r2SCAN+rVV10 run on OH-terminated amorphous SiO2 (4.1 OH nm⁻²), reaction O-[C4H12NSi]* + Hf(NEtMe)4 → O-Hf(NEtMe)3* + [C4H12NSi]NEtMe (Hf(NEtMe)4 = tetrakis(ethylmethylamido)hafnium) at a full inhibitor layer of bis(dimethylamino)dimethylsilane (bound by SiMe2(NMe2)2 + H* → SiC4H12N* + C2H7N; 2.1 per nm²), less one molecule per cell,, 1.45 nm² cell (remark: one patch of a glass that a learned potential made; the reference layer relaxed to a lower form; the slab has a lower form) finished: transition-state Bader charge of the reacting O atom = -1.68 e, transition-state Bader charge of the reacting Si atom = 3.04 e, transition-state Bader charge of the reacting Hf atom = 2.46 e, transition-state Bader charge of the reacting N atom = -1.23 e